reaction TaCp(CO)4(g) + 3 Al(CH3)3(g) → Al3Ta(s) + CpH(g) + 5/2 C2H4(g) + 4 CO(g) + 4 CH4(g) | r2SCAN+rVV10//rev-vdW-DF2 (remark: this method missed its lab check, putting depositions too far uphill) | electronic energy of reaction 2.76 eV | free energy change of the reaction at 200 °C, 1 bar of each gas -1.43 eV | free energy change of the reaction at 300 °C, 1 bar of each gas -2.25 eV | free energy change of the reaction at 400 °C, 1 bar of each gas -3.06 eV
reaction WBr5(g) + 9/2 SiH4(g) → WSi2(s) + 5/2 SiBr2(g) + 9 H2(g) | rev-vdW-DF2 (remark: this method missed its lab check, putting depositions too far uphill) | electronic energy of reaction -0.99 eV | free energy change of the reaction at 200 °C, 1 bar of each gas -4.72 eV | free energy change of the reaction at 300 °C, 1 bar of each gas -5.42 eV | free energy change of the reaction at 400 °C, 1 bar of each gas -6.13 eV
reaction 2 NiCp2(g) + 3 SiH2Cl2(g) → Ni2Si(s) + 4 CpH(g) + 2 SiCl2(g) + 2 HCl(g) | RPBE//rev-vdW-DF2 (remark: this method missed its lab check, putting depositions too far uphill) | electronic energy of reaction 0.65 eV | free energy change of the reaction at 200 °C, 1 bar of each gas -1.40 eV | free energy change of the reaction at 300 °C, 1 bar of each gas -1.84 eV | free energy change of the reaction at 400 °C, 1 bar of each gas -2.26 eV
the reaction Ru(MeCp)2(g) + 31 O3(g) → Ru(s) + 12 CO2(g) + 31 O2(g) + 7 H2O(g) | RPBE//rev-vdW-DF2 (remark: this method missed its lab check, putting depositions too far uphill) | electronic energy of reaction -109.16 eV | free energy change of the reaction at 200 °C, 1 bar of each gas -121.06 eV | free energy change of the reaction at 300 °C, 1 bar of each gas -123.67 eV | free energy change of the reaction at 400 °C, 1 bar of each gas -126.20 eV
the reaction Co(acac)3(g) + Al(CH3CH(CH2)CH3)3(g) → CoAl(s) + 3 CH3C(CH2)CH3(g) + 3 CH3CCH(g) + 6 CO(g) + 6 H2(g), acac: acetylacetonate | RPBE//rev-vdW-DF2 (remark: this method missed its lab check, putting depositions too far uphill) | electronic energy of reaction 12.33 eV | free energy change of the reaction at 200 °C, 1 bar of each gas -1.35 eV | free energy change of the reaction at 300 °C, 1 bar of each gas -3.76 eV | free energy change of the reaction at 400 °C, 1 bar of each gas -6.17 eV
overall reaction 4 IrF6(g) + 11 SiH3CH3(g) → Ir4Si5(s) + 6 SiF4(g) + 11 H2(g) + 11 CH4(g) | RPBE//rev-vdW-DF2 (remark: this method missed its lab check, putting depositions too far uphill) | electronic energy of reaction -61.05 eV | free energy change of the reaction at 200 °C, 1 bar of each gas -66.83 eV | free energy change of the reaction at 300 °C, 1 bar of each gas -68.06 eV | free energy change of the reaction at 400 °C, 1 bar of each gas -69.30 eV
reaction RuCp2(g) + [AlH(CH3)2]3(g) → RuAl(s) + 2 Al(CH3)3(g) + 2 CpH(g) + 1/2 H2(g) | optB88-vdW//rev-vdW-DF2 (remark: this method missed its lab check, putting depositions too far uphill) | electronic energy of reaction 0.18 eV | free energy change of the reaction at 200 °C, 1 bar of each gas -1.78 eV | free energy change of the reaction at 300 °C, 1 bar of each gas -2.18 eV | free energy change of the reaction at 400 °C, 1 bar of each gas -2.57 eV
reaction Co(CO)3(NO)(g) + 4 SiH2I2(g) → CoSi2(s) + 2 SiI4(g) + 3 CO(g) + 4 H2(g) + NO(g) | r2SCAN+rVV10//rev-vdW-DF2 (remark: this method missed its lab check, putting depositions too far uphill) | electronic energy of reaction 2.10 eV | free energy change of the reaction at 200 °C, 1 bar of each gas -0.79 eV | free energy change of the reaction at 300 °C, 1 bar of each gas -1.32 eV | free energy change of the reaction at 400 °C, 1 bar of each gas -1.86 eV
reaction MoO2I2(g) + 3/8 (CH3)2NNH2(g) → Mo(s) + 3/4 CO2(g) + 3/8 N2(g) + 1/2 H2O(g) + 2 HI(g) | optB88-vdW//rev-vdW-DF2 (remark: this method missed its lab check, putting depositions too far uphill) | electronic energy of reaction 1.63 eV | free energy change of the reaction at 200 °C, 1 bar of each gas -0.03 eV | free energy change of the reaction at 300 °C, 1 bar of each gas -0.32 eV | free energy change of the reaction at 400 °C, 1 bar of each gas -0.61 eV
reaction Al(N(CH3)2)3(g) + Rh(CH2CHCH2)(CO)2(g) → RhAl(s) + CH3CHCH2(g) + HN(CH3)2(g) + 2 CH3NCH2(g) + 2 CO(g) | optB88-vdW//rev-vdW-DF2 (remark: this method missed its lab check, putting depositions too far uphill) | electronic energy of reaction 1.82 eV | free energy change of the reaction at 200 °C, 1 bar of each gas -1.37 eV | free energy change of the reaction at 300 °C, 1 bar of each gas -1.97 eV | free energy change of the reaction at 400 °C, 1 bar of each gas -2.57 eV
the reaction 2 TiSi(s) + SiH2I2(g) → 3/2 TiSi2(s) + 1/2 TiI4(g) + H2(g) | rev-vdW-DF2 (remark: this method missed its lab check, putting depositions too far uphill) | electronic energy of reaction -0.52 eV | free energy change of the reaction at 200 °C, 1 bar of each gas -0.76 eV | free energy change of the reaction at 300 °C, 1 bar of each gas -0.81 eV | free energy change of the reaction at 400 °C, 1 bar of each gas -0.85 eV
reaction Rh(acac)(cod)(g) + 11/4 chd(g) → Rh(s) + 55/12 C6H6(g) + 2 CO(g) + 27/4 H2(g), acac: acetylacetonate, chd: 1,3-cyclohexadiene, cod: 1,5-cyclooctadiene | rev-vdW-DF2 (remark: this method missed its lab check, putting depositions too far uphill) | electronic energy of reaction 3.10 eV | free energy change of the reaction at 200 °C, 1 bar of each gas -4.53 eV | free energy change of the reaction at 300 °C, 1 bar of each gas -5.79 eV | free energy change of the reaction at 400 °C, 1 bar of each gas -7.07 eV
net ALD reaction Ni(PF3)4(g) + 2 SiH3Cl(g) → NiSi2(s) + 2 HCl(g) + 2 H2(g) + 4 PF3(g) | rev-vdW-DF2 (remark: this method missed its lab check, putting depositions too far uphill) | electronic energy of reaction 1.98 eV | free energy change of the reaction at 200 °C, 1 bar of each gas -1.58 eV | free energy change of the reaction at 300 °C, 1 bar of each gas -2.25 eV | free energy change of the reaction at 400 °C, 1 bar of each gas -2.92 eV
the reaction 1/2 [CoCl2]2(g) + HCHO(g) → Co(s) + CO(g) + 2 HCl(g) | rev-vdW-DF2 (remark: this method missed its lab check, putting depositions too far uphill) | electronic energy of reaction -0.31 eV | free energy change of the reaction at 200 °C, 1 bar of each gas -1.26 eV | free energy change of the reaction at 300 °C, 1 bar of each gas -1.42 eV | free energy change of the reaction at 400 °C, 1 bar of each gas -1.59 eV
reaction 2 Ru(dmbd)(CO)3(g) + 3 SiH3CH3(g) → Ru2Si3(s) + 15/2 C2H2(g) + 6 CO(g) + 23/2 H2(g), dmbd: 2,3-dimethylbutadiene | rev-vdW-DF2 (remark: this method missed its lab check, putting depositions too far uphill) | electronic energy of reaction 23.55 eV | free energy change of the reaction at 200 °C, 1 bar of each gas 8.14 eV | free energy change of the reaction at 300 °C, 1 bar of each gas 5.45 eV | free energy change of the reaction at 400 °C, 1 bar of each gas 2.74 eV
reaction 2 CoCp(CO)2(g) + SiCl4(g) + 3 H2(g) → Co2Si(s) + 2 CpH(g) + 4 CO(g) + 4 HCl(g) | rev-vdW-DF2 (remark: this method missed its lab check, putting depositions too far uphill) | electronic energy of reaction 5.12 eV | free energy change of the reaction at 200 °C, 1 bar of each gas 2.04 eV | free energy change of the reaction at 300 °C, 1 bar of each gas 1.42 eV | free energy change of the reaction at 400 °C, 1 bar of each gas 0.81 eV
reaction IrCp(CO)2(g) + AlI3(g) + 1/2 H2(g) → IrAl(s) + CpH(g) + 2 CO(g) + 3/2 I2(g) | r2SCAN+rVV10//rev-vdW-DF2 (remark: this method missed its lab check, putting depositions too far uphill) | electronic energy of reaction 2.23 eV | free energy change of the reaction at 200 °C, 1 bar of each gas 0.92 eV | free energy change of the reaction at 300 °C, 1 bar of each gas 0.66 eV | free energy change of the reaction at 400 °C, 1 bar of each gas 0.41 eV
reaction 3 Al(CH3CH(CH2)CH3)3(g) + Ir(CH2CHCH2)(CO)3(g) → IrAl3(s) + 9 CH3C(CH2)CH3(g) + 3/2 C2H2(g) + 3 CO(g) + 11/2 H2(g) | RPBE//rev-vdW-DF2 (remark: this method missed its lab check, putting depositions too far uphill) | electronic energy of reaction 6.56 eV | free energy change of the reaction at 200 °C, 1 bar of each gas -5.52 eV | free energy change of the reaction at 300 °C, 1 bar of each gas -7.67 eV | free energy change of the reaction at 400 °C, 1 bar of each gas -9.83 eV
the reaction 6 Pt(CH2CHCH2)2(g) + 5 SiH3N(CH3)2(g) → Pt6Si5(s) + 12 CH3CHCH2(g) + 4 HN(CH3)2(g) + CH3NCH2(g) | optB88-vdW//rev-vdW-DF2 (remark: this method missed its lab check, putting depositions too far uphill) | electronic energy of reaction -16.67 eV | free energy change of the reaction at 200 °C, 1 bar of each gas -20.76 eV | free energy change of the reaction at 300 °C, 1 bar of each gas -21.78 eV | free energy change of the reaction at 400 °C, 1 bar of each gas -22.78 eV
reaction CH3CH(CH3)OH(g) → 1/2 C(s) + 1/2 CO2(g) + 2 CH4(g) | r2SCAN+rVV10//rev-vdW-DF2 (remark: not checked against measurements) | electronic energy of reaction -0.63 eV | free energy change of the reaction at 200 °C, 1 bar of each gas -1.68 eV | free energy change of the reaction at 300 °C, 1 bar of each gas -1.87 eV | free energy change of the reaction at 400 °C, 1 bar of each gas -2.05 eV
reaction Pt(CH3)3Cp(g) + 5/2 SiH2Cl2(g) → PtSi(s) + CpH(g) + 3/2 SiCl2(g) + 3/2 C2H4(g) + 5/2 H2(g) + 2 HCl(g) | optB88-vdW//rev-vdW-DF2 (remark: this method missed its lab check, putting depositions too far uphill) | electronic energy of reaction 2.52 eV | free energy change of the reaction at 200 °C, 1 bar of each gas -0.98 eV | free energy change of the reaction at 300 °C, 1 bar of each gas -1.61 eV | free energy change of the reaction at 400 °C, 1 bar of each gas -2.25 eV
reaction Ir(EtCp)(cod)(g) + 15 HCOOH(g) → Ir(s) + 30 CO(g) + 51/2 H2(g), cod: 1,5-cyclooctadiene | optB88-vdW//rev-vdW-DF2 (remark: this method missed its lab check, putting depositions too far uphill) | electronic energy of reaction 34.99 eV | free energy change of the reaction at 200 °C, 1 bar of each gas 1.96 eV | free energy change of the reaction at 300 °C, 1 bar of each gas -3.54 eV | free energy change of the reaction at 400 °C, 1 bar of each gas -9.08 eV
reaction 2 MoOCl4(g) + 14/3 SiH3Cl(g) → MoSi2(s) + MoO2Cl2(g) + 8/3 SiCl4(g) + 7 H2(g) | optB88-vdW//rev-vdW-DF2 (remark: this method missed its lab check, putting depositions too far uphill) | electronic energy of reaction -4.93 eV | free energy change of the reaction at 200 °C, 1 bar of each gas -6.75 eV | free energy change of the reaction at 300 °C, 1 bar of each gas -7.08 eV | free energy change of the reaction at 400 °C, 1 bar of each gas -7.41 eV
conversion of Ta(CH3O)5(g) + 5 AlI3(g) into elemental Ta(s) + 5 Al(CH3O)I2(g) + 5/2 I2(g) | r2SCAN+rVV10//rev-vdW-DF2 (remark: this method missed its lab check, putting depositions too far uphill) | electronic energy of reaction 4.96 eV | free energy change of the reaction at 200 °C, 1 bar of each gas 3.71 eV | free energy change of the reaction at 300 °C, 1 bar of each gas 3.45 eV | free energy change of the reaction at 400 °C, 1 bar of each gas 3.20 eV